Computed values

β-gallium(III) oxide (No. 12), zinc–tin complex (Zn_Ga–Sn_Ga), charge +1, spin 1/2, on the Ga site with 4 O at a mean 1.84 Å and the Ga site with 6 O at a mean 2.00 Å, about Cs symmetry, nucleus: Zn with 4 O at 1.87 to 2.02 Å, part of the defect, 2.02 Å from the atom with the most spin by PBEsol on HSE06 geometries -> eQV_zz/h (⁶⁷Zn) 25.4 MHz, net spin within the atom's Voronoi cell 0.041 electrons
zinc oxide, nitrogen–lithium complex (N_O–Li_Zn), charge -1, spin 1/2, about C3v symmetry, nucleus: Zn with 1 N at 1.93 Å and 3 O at 1.98 to 2.02 Å, 1.93 Å from the atom with the most spin, mean of 3 alike by r²SCAN on HSE06 geometries -> eQV_zz/h (⁶⁷Zn) -17.9 MHz, net spin within the atom's Voronoi cell 0.015 electrons
rutile tin dioxide (No. 136), zinc–niobium complex (Zn_Sn–Nb_Sn), charge 0, spin 1/2, about Cs symmetry, nucleus: Zn with 5 O at 2.00 to 2.27 Å, part of the defect, 2.27 Å from the atom with the most spin by r²SCAN on HSE06 geometries -> eQV_zz/h (⁶⁷Zn) 18.6 MHz, net spin within the atom's Voronoi cell -0.005 electrons
gallium arsenide, vacancy–zinc complex (V_As–Zn_Ga), charge +1, spin 1/2, about Cs symmetry, nucleus: Zn with 3 As at 2.39 Å, part of the defect, 4.26 Å from the atom with the most spin by DD-PBE0 on HSE06 geometries (remark: this charge is never the stable one) -> eQV_zz/h (⁶⁷Zn) 53.4 MHz, net spin within the atom's Voronoi cell 0.046 electrons